First-principles data

Compound & Space group & System & Theory & Remark & Result \\
\hline
amorphous InGaZnO4 generated with a cooling rate of 3 K/ps & - & O atom (bonded to 1 In and 3 Zn; 2.70 Å from the defect) at interstitial H (charge -1; as H on metal; nearest metals Zn at 1.7 Å, Ga at 1.8 Å, Ga at 3.0 Å, Zn at 3.3 Å and Ga at 3.3 Å) & HSE06 on r²SCAN geometries & such values missed their lab check; a learned potential made the glass; usually not the lowest form at this charge; includes a lasting rearrangement of the glass & ¹⁷O quadrupole coupling C_Q (eQV_zz/h) -1.01 MHz \\
zirconium(III) nitride & Fm-3m & lithium substituting for zirconium & optB86b-vdW on r²SCAN geometries & not checked against measurements & solution energy of Li relative to bulk Li and bulk Zr 1.40 eV \\
LiNi2Sn & Fm-3m & r2SCAN structure & DFT-r2SCAN & the lattice has imaginary phonons at 295 K in one or more functionals & ρ₀λ product (constant mean free path approximation) 7.32 ×10⁻¹⁶ Ω m² \\
one He atom on free-standing monolayer 1H-MoS2 with two neighbouring S vacancies in the upper face & - & - & r²SCAN+rVV10 & - & zero-point energy correction at the permeation transition state relative to the free gas 0.113 eV \\
Cu2O(100) with 5.6 bridging OH per 100 Å² (model for the native oxide on copper) & - & reaction [C4H9S]* + MoCl5 → Cl* + [C4H9S]MoCl4 at a full inhibitor layer of butanethiol (bound by BuSH + OH* → C4H9S* + H2O; 5.6 per nm²), in-plane cell area 1.43 nm², pressure of the gas 10 Pa & transition-state theory on HSE06-D3(BJ)//r²SCAN+rVV10 & not checked against measurements; a higher saddle may lie on the way; a surface atom is drawn up, over an unknown barrier; from a constrained structure, not a true saddle; includes a rearrangement of the surface; its electronic state is in doubt; the top may be a constrained point on the way into the layer; with estimated vibrations & log10 of the reaction probability per impingement at T = 400 °C -18.1 \\
amorphous Al2O3 bearing 7.2 OH groups per square nanometer & - & Al atom (in C6H19AlN3; bonded to 3 N, and to O of the surface) of reacted Al(NMe2)3 (turned into C6H19AlN3 (with H from the slab, on Al and O)), θ = 0.90 nm⁻² & r²SCAN+rVV10 & one small patch, and a learned potential made the glass; the surface is metastable, as it has a lower form; other products may be lower & shortest Al–N bond 1.81 Å; maximum Al–N bond length 1.99 Å; interatomic distance of the Al-O bond (adsorbate to substrate) 1.75 Å; Δz above the uppermost heavy atom of the adsorbate-free surface 0.4 Å \\
AlN(0001), with NH2 on three in four of the top Al atoms and NH3 on the rest & - & reaction N-H* + MoOCl4 → N-MoOCl3* + HCl, 1.00 nm² cell & rev-vdW-DF2//r²SCAN+rVV10 & r2SCAN+rVV10 missed its lab check on barriers; an electron probably moves on adsorption; other bonds change too; the adsorbed molecule is an ion; the polar slab has an unscreened field & surface reaction barrier starting from the adsorbed state 0.78 eV \\
gas-phase dissociation Ca(allyl)2⁻ → Ca(allyl)⁻ + allyl & - & - & ωB97M-V//ωB97X-D3(BJ) & not checked against measurements & D(0 K) 1.94 eV \\
beta-Si3N4 & P63/m & Ti on Si's site next to a vacancy of N, charge 0, spin 1/2, on the N site with 3 Si at a mean 1.73 Å, about Cs symmetry, nucleus: Ti with 4 N at 1.91 to 2.75 Å, part of the defect and with the most spin & PBEsol on HSE06 geometries & - & integrated spin magnetization in the atom's Voronoi volume 0.531 electrons \\
gas-phase dissociative ionization e⁻ + ZnPh → Zn + Ph⁺ + 2 e⁻ & - & - & ωB97M-V//ωB97X-D3(BJ) & not checked against measurements & thermochemical threshold Eth(0 K) 9.11 eV \\
gas-phase reaction RhCp(cod) + H2 → RhH(cod) + CpH & - & cod: 1,5-cyclooctadiene & CCSD(T)//PBE0-D3(BJ) & not checked against measurements & enthalpy change of the reaction at 298 K 223.6 kJ/mol \\
gas-phase abstraction Ru(chd)(CO)3 + H → Ru(cyclo[CH2CHCHCHCHCH])(CO)3 + H2 & - & chd: 1,3-cyclohexadiene & transition-state theory with Eckart tunneling on PBE0-D3(BJ)//ωB97X-D3(BJ) & not checked against measurements & log₁₀[k∞(100 °C)/(cm³ molec⁻¹ s⁻¹)] -10.9; log₁₀[k∞(200 °C)/(cm³ molec⁻¹ s⁻¹)] -10.8; log₁₀[k∞(300 °C)/(cm³ molec⁻¹ s⁻¹)] -10.7; log₁₀[k∞(400 °C)/(cm³ molec⁻¹ s⁻¹)] -10.6 \\
wurtzite AlN with Sc on 33.3% of the cation sites & - & (0001) film at +2% biaxial strain, one quasi-random Al32Sc16N48 cell & DFT-r2SCAN & the same calculation in r2SCAN+rVV10 missed its lab check & electromechanical coupling coefficient k_t² 31.6 % \\
amorphous In-Ga-Zn oxide (In:Ga:Zn = 1:1:4) & - & O vacancy (charge +1; the missing O was bonded to 2 Ga and 1 Zn; nearest metals Ga at 1.6 Å, Zn at 1.8 Å, Ga at 2.0 Å, Ga at 3.3 Å and Ga at 3.4 Å) & LAK on r²SCAN geometries & not checked against measurements; a learned potential made the glass; it may ionize in a larger cell; this form is never the stable one in HSE06 & square root of the second central moment of the full EPR spectrum due to In, Ga and H hyperfine interactions 66.4 mT; standard deviation of the complete electron paramagnetic resonance line shape from hyperfine coupling to all indium, gallium and hydrogen nuclei but the single largest contributor 32.2 mT; spin PR (fraction of the ~160-atom supercell) 0.063 \\
bare Cu(111) & - & reaction BuSH → SBu* + H* (by S-H scission; BuSH = butanethiol), 0.88 nm² cell & rev-vdW-DF2//r²SCAN+rVV10 & not checked against measurements & ΔE_rxn (separated reactants → adsorbed products, surface annealed) -1.42 eV \\
elemental silicon & Fd-3m & under uniaxial compression along [111], all other stress components relaxed & DFT-PBEsol & - & compressive true stress σ_true at 12% compressive strain 18.6 GPa; compressive true stress σ_true at 14% compressive strain 20.6 GPa; compressive true stress σ_true at 16% compressive strain 22.0 GPa; compressive true stress σ_true at 18% compressive strain 22.1 GPa; compressive true stress σ_true at 19% compressive strain 22.0 GPa; compressive true stress σ_true at 20% compressive strain 20.4 GPa \\
bare molybdenum(110) & - & reaction MoCl5 → MoCl5* (between the inhibitors) at a full inhibitor layer of butylamine (bound by BuNH2 → C4H10N* + ½ H2; 5.9 per nm²), 1.54 nm² supercell & optB88-vdW//r²SCAN+rVV10 & not checked against measurements; the adsorbed precursor is ionized, so this holds only at about one per cell; the inhibitors move aside, over an unknown barrier; the top may be a constrained point on the way into the layer & surface reaction barrier starting from the adsorbed state 2.45 eV \\
gas-phase reaction Si(NEtMe)(OMe)3 → Si(NEtMe)(OMe)2 + OMe & - & - & PBE0-D3(BJ) & not checked against measurements & bond dissociation energy at 298 K (as an enthalpy) 480.4 kJ/mol; ΔS(298 K, 1 bar) for the reaction 182 J/(mol K) \\
otherwise clean GaAs(111)A-2×2 & - & reaction CH3* + H* → CH4(g) (recombinative desorption) at two bonded surface atoms (Ga-CH3 and As-H), 1.66 nm² cell & r²SCAN+rVV10 & - & qB(reacting Ga, TS) 0.83 e; qB(reacting As, TS) -0.50 e; qB(reacting H, TS) 0.00 e; qB(reacting C, TS) -0.37 e \\
reaction cyclo[C(CH3)(O)CHCHCHCH]* → (MeCp)* + O* on Ir(111) & - & - & harmonic transition-state theory on RPBE//rev-vdW-DF2 & - & log₁₀ of the forward rate constant kf (s⁻¹) at 200 °C 2.6; log₁₀ of the forward rate constant kf (s⁻¹) at 300 °C 4.4; log₁₀ of the forward rate constant kf (s⁻¹) at 400 °C 5.8; log10 of the backward rate constant in site⁻¹ s⁻¹ at 300 °C and unit coverages 1.7 \\
In-Ga-Zn oxide (amorphous, 1:3:6 metal atomic ratio) & - & O atom (bonded to 1 In and 3 Zn; 3.42 Å from the defect) at an O vacancy (charge +2; the missing O was bonded to 1 Ga and 3 Zn; nearest metals Ga at 2.1 Å, Zn at 2.4 Å, Zn at 2.4 Å, Zn at 2.6 Å and Zn at 2.9 Å) & DFT-r2SCAN & such values missed their lab check; a learned potential made the glass; includes a lasting rearrangement of the glass & ¹⁷O quadrupole coupling C_Q (eQV_zz/h) -0.98 MHz; asymmetry ηQ of the quadrupole coupling tensor 0.64 \\
CH2CHCHC* → CHCHCHC* + H* on the Si-terminated Mo3Si(110) surface & - & - & harmonic transition-state theory on RPBE//rev-vdW-DF2 & - & log₁₀ of the forward rate constant kf (s⁻¹) at 200 °C 3.9; log₁₀ of the forward rate constant kf (s⁻¹) at 300 °C 5.4; log₁₀ of the forward rate constant kf (s⁻¹) at 400 °C 6.5; log10 of the backward rate constant in site⁻¹ s⁻¹ at 300 °C and unit coverages 8.5 \\
bare Ru(0001) & - & O atom (bonded to 3 Ru of the surface; one of 2 alike) of reacted O2 (split into 2 × O (on Ru)), coverage 0.99 per nm² & PBEsol ΔSCF on r²SCAN+rVV10 geometries & other products may be lower & EB(O 1s) (EF = 0, calibrated to one experimental line) 530.49 eV \\
the gas-phase ligand exchange SiCl4 + AlH(CH3)2 → SiHCl3 + Al(CH3)2Cl & - & - & transition-state theory with Eckart tunneling on CCSD(T)//ωB97X-D3(BJ) & not checked against measurements; overstated, as the saddle lies below the reactants & log₁₀[k∞(100 °C)/(cm³ molec⁻¹ s⁻¹)] -15.7; log₁₀[k∞(200 °C)/(cm³ molec⁻¹ s⁻¹)] -15.5; log₁₀[k∞(300 °C)/(cm³ molec⁻¹ s⁻¹)] -15.4; log₁₀[k∞(400 °C)/(cm³ molec⁻¹ s⁻¹)] -15.3 \\
gas-phase dissociative ionization e⁻ + GeHMeCl2 → GeHCl2 + CH3⁺ + 2 e⁻ & - & - & PBE0-D3(BJ)//ωB97X-D3(BJ) & not checked against measurements & thermochemical threshold Eth(0 K) 13.27 eV \\
In-Ga-Zn oxide (amorphous, 1:3:2 metal atomic ratio) & - & Zn atom (bonded to 4 O and 1 H; to 5 O without the defect; 2.11 Å from the defect) at an O vacancy holding two H (charge 0; as two H on metals; the missing O was bonded to 1 Ga and 3 Zn; nearest metals Ga at 1.8 Å, Zn at 2.0 Å, Zn at 2.2 Å, Zn at 2.2 Å and Ga at 3.0 Å) & HSE06 on r²SCAN geometries & such values missed their lab check; a learned potential made the glass & zinc-67 quadrupolar coupling C_Q -34.3 MHz \\
In-Ga-Zn oxide (amorphous, 1:1:2 metal atomic ratio) & - & O atom (bonded to 1 In and 2 Zn at 1.90 to 2.14 Å), non-defective cell, melt-quench realization 5 & HSE06 on r²SCAN geometries & such values missed their lab check; a learned potential made the glass & ¹⁷O quadrupole coupling C_Q (eQV_zz/h) 3.94 MHz \\
α-cristobalite SiO2(101) with 4.9 Si-CH3 per nm² & - & C atom (in C5H8O2; bonded to 3 H and C; one of 2 alike) of reacted acetylacetone (enol) (turned into C6H11O2 (with CH3 from the slab, on Si)), coverage 0.61 per nm² & r²SCAN ΔSCF on r²SCAN+rVV10 geometries & its lab check passed, but had no case like this; other products may be lower & BE(C 1s) relative to E_vac of the surface prior to adsorption (single-line experimental calibration) 289.48 eV \\
the gas-phase reaction Mo(O)H4 → Mo(O)H3 + H & - & - & PBE0-D3(BJ) & not checked against measurements; a structure keeps a stray imaginary mode & bond dissociation energy at 298 K (as an enthalpy) 252.1 kJ/mol; ΔS(298 K, 1 bar) for the reaction 131 J/(mol K) \\
alpha-germanium & - & nickel at an interstitial site, at the global minimum of its migration energy profile & DFT-HSE06 & the same calculation in r2SCAN missed its lab check & lowest eigenvalue of the elastic dipole tensor in charge state 0 (positive for lattice expansion) 2.3 eV; intermediate eigenvalue of the elastic dipole tensor in charge state 0 (positive for lattice expansion) 2.3 eV; P1 in the 0 charge state (elastic dipole principal values ordered P1 ≥ P2 ≥ P3, positive for dilatation of the crystal) 4.7 eV \\
amorphous WO3 with 4.1 OH per nm² (a model of tungsten's native oxide) & - & reaction O-H* + Hf(NMe2)4 → O-Hf(NMe2)3* + HNMe2 (Hf(NMe2)4 = tetrakis(dimethylamido)hafnium) at a full inhibitor layer of bis(dimethylamino)dimethylsilane (bound by SiMe2(NMe2)2 + 2 H* → SiC4H13N* + C2H7N; 2.0 per nm²), less one molecule per cell,, 1.46 nm² cell & HSE06-D3(BJ)//r²SCAN+rVV10 & not checked against measurements; from a constrained structure, not a true saddle; one patch of a glass that a learned potential made; the true top may be higher & transition-state energy relative to the separated reactants -0.02 eV; surface reaction barrier starting from the adsorbed state 0.94 eV; shift of the transition-state energy by the inhibitor, inhibited less uninhibited surface, each at its best site 1.23 eV \\
amorphous Ta2O5 surface bearing 4.7 OH groups per nm² & - & reaction O-H* + Ru(tmm)(CO)3 → O-Ru(CO)3(tmm·H)* (Ru(tmm)(CO)3 = tricarbonyl(trimethylenemethane)ruthenium) at a full inhibitor layer of trimethoxy(propyl)silane (bound by Si(nPr)(OMe)3 + H* → SiC5H13O2* + CH4O; 1.6 per nm²), less one molecule per cell,, 1.27 nm² supercell & HSE06-D3(BJ)//r²SCAN+rVV10 & not checked against measurements; one patch of a glass that a learned potential made; the slab has a lower form & transition-state energy relative to the separated reactants 0.44 eV; surface reaction barrier starting from the adsorbed state 1.22 eV; shift of the transition-state energy by the inhibitor, inhibited less uninhibited surface, each at its best site 0.30 eV; reaction energy to the adsorbed products, relative to the separated reactants -0.95 eV \\